DFT results

## Ag2SnSbTe4 [P2/m]
DFT (r2SCAN) results
electronic DOS in a window of about ±0.4 eV centered on the Fermi energy: 0.275 states/eV per atom

## MoTiV2O8 [Cmm2], (010) facet, 9.9 Å thick film
hybrid DFT (HSE06) results
calculated energy band gap: 0.00 eV

## InAl$_3$N$_2$P$_2$ [#156]
HSEsol results
electronic DOS in a window of about ±0.2 eV centered on the Fermi energy: 0.070 states/eV per atom

## Co$_4$NiSi$_{10}$ [#139], Mn-on-Co substitution (Mn$_\text{Co}$) (site 1 of 2), Mn doping level: 25%
hybrid DFT (HSE06) results
electronic DOS in a window of about ±0.4 eV centered on the Fermi energy: 0.183 states/eV per atom
spin polarization near E$_F$: -9.27 %
M$_{tot}$ per cell: 2.752 μ_B
maximum local spin moment: 3.280 μ_B

## Mo$_3$Se$_3$I [#148], neutral Mo-site vacancy (V$_\text{Mo}$), simulation box of 28 atoms
DFT (PBEsol) results
electronic DOS in a window of about ±0.4 eV centered on the Fermi energy: 0.471 states/eV per atom

## In2Al3As5 [Cm], (010) surface, 4.1 Å film
PET-MAD-S 1.6 (machine-learned potential) results
surface formation energy: 0.59 J m⁻²

## FePd3 [I4/mmm], (100) surface, 7.7 Å film
DFT (r2SCAN) results
surface formation energy: 1.82 J m⁻²

## L12 AuCu3 [Pm-3m]
rev-vdW-DF2 results
electronic DOS in a window of about ±0.4 eV centered on the Fermi energy: 0.293 states/eV per atom

## SrCaAl$_4$O$_8$ [#44], neutral interstitial Al (Al$_\text{i}$), simulation box of 42 atoms
hybrid DFT (HSE06) results
largest host-atom relaxation distance: 0.960 Å

## SrRuIrSi2 [I-4m2], (100) surface, 6.2 Å film
hybrid DFT (HSE06) results
remark: doubtful: it includes the strain energy of another functional's geometry
surface formation energy: 1.92 J m⁻²

## lithium chloride [#136], (110) face, t$_{film}$ = 11.6 Å
DFT (PBEsol) results
electron affinity χ: 1.95 eV

## Ga$_3$AlN$_3$P [#6], neutral interstitial N (N$_\text{i}$), simulation box of 32 atoms
revPBE0 results
calculated energy of the lowest unoccupied state relative to the highest occupied state: 1.150 eV
M$_{tot}$ per cell: 1 μ_B
maximum local spin moment: 0.175 μ_B

## Cd$_3$HgMg$_2$O$_6$ [#1]
HSE12 results
calculated energy band gap: 2.24 eV

## CuNi$_2$TeO$_6$ [#146]
SOGGA11 results
electronic DOS in a window of about ±0.4 eV centered on the Fermi energy: 0.694 states/eV per atom
spin polarization near E$_F$: 1.57 %
maximum local spin moment: 1.445 μ_B

## Hf$_3$Ti$_7$Ga$_3$Sb$_3$ [#189], In-on-Sb substitution (In$_\text{Sb}$), 1/6 substitution
WC results
electronic DOS in a window of about ±0.4 eV centered on the Fermi energy: 0.787 states/eV per atom

## SrTeO4 [P2/c], (010) surface, 12.1 Å film
hybrid DFT (HSE06) results
ionization potential: 6.58 eV

## WSi$_2$C$_3$ [#44], (100) face, t$_{film}$ = 6.1 Å
DFT (r2SCAN) results
mean nearest-neighbour distance: 1.855 Å
film thickness (nucleus to nucleus): 4.585 Å
minimum nearest-neighbour distance: 1.791 Å

## K$_2$FeGeTe$_4$ [#121], neutral Fe-site vacancy (V$_\text{Fe}$), simulation box of 32 atoms
DFT (PBEsol) results
remark: doubtful: the moment doesn't fit the electron count, so bands are partly filled on this k-mesh
M$_{tot}$ per cell: 13.41 μ_B
maximum local spin moment: 3.407 μ_B

## Ti$_2$Sn$_3$Se$_{10}$ [#12]
DFT-LDA results
electronic DOS in a window of about ±0.4 eV centered on the Fermi energy: 0.434 states/eV per atom

## Ga3AlAs4 [P3m1]
hybrid DFT (HSE06) results
calculated largest E$_g$ near the Fermi energy: 1.460 eV
calculated energy of the lowest unoccupied state relative to the highest occupied state: 1.460 eV
expt.: Ga0.75Al0.25As (alloy, F-43m): band gap = 1.81 eV (film, 300 K, direct, reflectivity)

## silver indium ditelluride [#122], Sc-on-In substitution (Sc$_\text{In}$), 1/8 substitution
DFT-LDA results
remark: doubtful: it includes the strain energy of another functional's geometry
ΔE$_{sub}$: -1.39 eV

## BaMgBiH [#156], neutral Bi-site vacancy (V$_\text{Bi}$), 32-atom supercell, referenced to the pure elements
r²SCAN+rVV10 results
E$_{form}$: 3.26 eV

## HfTiNbMn3 [I4/mmm]
AM05 results
electronic DOS in a window of about ±0.4 eV centered on the Fermi energy: 0.944 states/eV per atom
spin polarization near E$_F$: -31.42 %
maximum local spin moment: 1.536 μ_B

## Ca$_2$Rh$_3$Pt [#166], Sr-on-Ca substitution (Sr$_\text{Ca}$), 1/8 substitution
DFT (r2SCAN) results
unit-cell parameter a: 5.317 Å
lattice parameter c: 13.22 Å
mean distance between the dopant and its 16 nearest neighbours: 3.193 Å
relative change in mean atomic volume: 0.964 %

## marcasite-type ruthenium dinitride, Zn-on-Ru substitution (Zn$_\text{Ru}$), 1/8 substitution
MS-PBEl results
remark: doubtful: it includes the strain energy of another functional's geometry
ΔE$_{sub}$: 0.37 eV

## SrAu$_3$Zn$_2$ [#191]
PBEsol+D3(BJ) results
electronic DOS in a window of about ±0.4 eV centered on the Fermi energy: 0.385 states/eV per atom

## Ca$_2$YZn$_3$ [#123], (110) face, t$_{film}$ = 5.0 Å
DFT-LDA results
electronic DOS in a window of about ±0.2 eV centered on the Fermi energy: 0.865 states/eV per atom

## ZrNb3CN3 [P3m1], neutral C vacancy, 32-atom cell, from the pure elements
DFT (r2SCAN) results
E$_{form}$: 1.58 eV

## Cd2SnO4 [C2/m]
HISS+SOC results
calculated minimum direct band gap: 2.880 eV
harmonic mean of the directional hole effective masses: 1.502 mₑ

## Pd$_4$SiP [#141], (110) face, t$_{film}$ = 6.0 Å
DFT (PBEsol) results
work function Φ: 4.68 eV

## TiAg3Zn12 [P4/mmm], In substituting for Ag (site 1 of 2), 1 in 6
DFT (r2SCAN) results
electronic DOS in a window of about ±0.4 eV centered on the Fermi energy: 0.326 states/eV per atom

## scandium pyrosilicate [#14]
M05-2X results
calculated energy band gap: 10.27 eV